{"formula": "amorphous In-Ga oxide (In:Ga = 1:5)", "case": "O atom (bonded to 3 Ga; 2.94 Å from the defect) at an O vacancy holding one H (charge +1; as H on metal; the missing O was bonded to 1 In and 2 Ga; nearest metals Ga at 1.7 Å, Ga at 1.8 Å, In at 2.6 Å, Ga at 3.3 Å and In at 3.7 Å)", "xc": "LAK on r²SCAN geometries", "remark": "such values missed their lab check; a learned potential made the glass", "quadrupole coupling C_Q of ¹⁷O [MHz]": 4.64}
{"formula": "bare Rh(111)", "case": "surface Rh atom (bonded to H and 9 Rh; level with the adsorbate-free surface's top heavy atom; one of 2 alike) beside the adsorbed product of the step NMe2* → MeN=CH2* + H* (earlier: NMe2 is adsorbed alone), coverage 1.01 per nm²", "xc": "RPBE ΔSCF on r²SCAN+rVV10 geometries", "remark": "its lab check passed, but had no case like this; the product may have lower forms", "core-level Rh 3d5/2 binding energy (from the Fermi level, calibrated to one measured line) [eV]": 306.80, "core-level Rh 3d5/2 binding-energy shift (relative to the substrate's own line) [eV]": -0.42}
{"formula": "Al1 Sb1", "sg": "F-43m", "case": "cleavage along the (100) plane, cleaved between atomic layers 1.54 Å apart, one surface Al-terminated and the other Sb-terminated", "xc": "r²SCAN", "rigid separation energy (at a rigid opening of 1.4 Å) [J/m²]": 2.132, "rigid separation energy (at a rigid opening of 1.9 Å) [J/m²]": 2.616, "rigid separation energy (at a rigid opening of 2.6 Å) [J/m²]": 2.923, "rigid separation energy (at a rigid opening of 3.6 Å) [J/m²]": 3.065}
{"formula": "Ru diffusion along the Rh(111)/O-terminated α-quartz SiO2(0001) coincidence interface", "case": "13:4 coincidence cell, rotation angle 13.9°, SiO2 strained by -1.5% and -1.5%", "xc": "RPBE", "remark": "the same calculation in r2SCAN missed its lab check; an idealized interface", "activation energy including any defect formation (along [-101]) [eV]": 2.68, "activation energy including any defect formation (along [1-21]) [eV]": 2.68}
{"formula": "β-Si3N4(0001) with NH2 and NH coverages of 6.0 and 6.0 nm⁻²", "case": "band of the skeletal bend at CH bonded to two C and Ru (mixed with the antisymmetric Ru-C stretch of CH bonded to two C and Ru; the higher in wavenumber of 2 such; one mode per cell) at the reacting site after the step Ru(chd)(CO)3 → Ru(chd)(CO)2* + CO (chd = 1,3-cyclohexadiene), cell covering 1.5 square nanometres", "xc": "r²SCAN+rVV10", "remark": "not checked against measurements; the product may have lower forms", "infrared intensity (per cell, field normal to the surface) [km/mol]": 0.0}
{"formula": "diffusion of the pair of substitutional Mo and a vacancy on Si sites in bulk MnP-type NiSi", "xc": "r²SCAN", "remark": "not checked against measurements", "migration barrier [eV]": 1.32}
{"formula": "wurtzite GaN with Be on 25% of the cation sites and Ge on 25% of the cation sites", "case": "stress-free, one quasi-random Ga24Be12Ge12N48 cell", "xc": "HSE06", "remark": "not checked against measurements", "static permittivity perpendicular to c (at fixed strain)": 9.85, "static permittivity along c (at fixed strain)": 10.76}
{"formula": "interstitial H in amorphous Ga-Zn oxide (Ga:Zn = 2:1)", "case": "Fermi level at the conduction band minimum, against ½H2", "xc": "HSE06", "remark": "a learned potential made the glass; the activation energy is too high, to judge by measurements", "standard deviation over samples of the lowest formation energy plus long-range migration barrier (charge +1) [eV]": 0.19}